DFT results

When CaCdSi2N4 (I-4) (same cell size and shape as CaZnSi2N4) is calculated with r2SCAN meta-GGA, the static dielectric constant is 10.